Na2CaBiH in P4/mmm was studied in r2SCAN, where its electron effective mass m* equals 0.46 m_e. Ti2Ni2In in #136 was studied in r2SCAN, where its atomic volume equals 14.7 Å^3/atom. Within r2SCAN+rVV10, C17H11FN4O3S2 in #2 is found to have a C–H nearest-neighbor distance of 1.08 Å, a C–O nearest-neighbor distance of 1.22 Å, an O–N nearest-neighbor distance of 1.22 Å, a C–N nearest-neighbor distance of 1.31 Å, a C–F nearest-neighbor distance of 1.35 Å and a d_NN(C–C) of 1.38 Å. Within r2SCAN, Ca2RuIrO6 in #12 is found to have an average QTAIM charge of Ca of 1.59 e, an average QTAIM charge of Ru of 1.79 e, an average QTAIM charge of Ir of 1.72 e and an average QTAIM charge of O of -1.11 e.